DFT-r2SCAN predicts that AsCuO₄ [C2/c, monoclinic] has a calculated density of 4.73 g/cm^3 and a cohesive energy of 3.95 eV/atom.

DFT-r2SCAN predicts that F₆Li₂RbY [P2₁/m, monoclinic] has a calculated density of 3.66 g/cm^3 and a cohesive energy of 4.93 eV/atom.

r2SCAN+rVV10 gives LiCuS [P4/nmm] a calculated density of 4.13 g/cm^3 and a cohesive energy of 3.78 eV/atom.

DFT-r2SCAN predicts that CdNa₂O₄Pb [C2/m, monoclinic] has a calculated density of 6.81 g/cm^3, a formation energy ΔEcp relative to the most competing phases of 3 meV atom⁻¹ and a cohesive energy of 3.61 eV/atom.

DFT-r2SCAN predicts that F₂MnNa₂O₄S [P1̄, triclinic] has a calculated density of 3.09 g/cm^3, a formation energy ΔEcp relative to the most competing phases of 8 meV atom⁻¹ and a cohesive energy of 4.38 eV/atom.

DFT-r2SCAN predicts that Cs₃F₆N [P1̄, triclinic] has a calculated density of 3.81 g/cm^3 and a cohesive energy of 2.99 eV/atom.

DFT-PBE predicts that Cs₂GdI₆Rb [P31c, trigonal] has a calculated density of 3.49 g/cm^3, a formation energy ΔEcp relative to the most competing phases of 3 meV atom⁻¹ and a cohesive energy of 2.91 eV/atom.

r2SCAN+rVV10 predicts that Hg4OF2 [Cc] has a calculated density of 10.08 g/cm^3 and a cohesive energy of 1.98 eV/atom.